Within rev-vdW-DF2, the Rh(hexafluoroacetylacetonate)(CO) fragment on Rh(100) (hfac: hexafluoroacetylacetonate) is found to have a d_min(Rh_ads-Rh_surf) of 2.57 Å, a closest C(ads)–Rh(surf) contact of 1.98 Å, a closest O(ads)–Rh(surf) contact of 2.01 Å, an intra-adsorbate Rh–C bond length of 1.96 Å, a longest intra-adsorbate C-O bond length of 1.36 Å and a maximum C-C bond length within the adsorbate of 1.54 Å.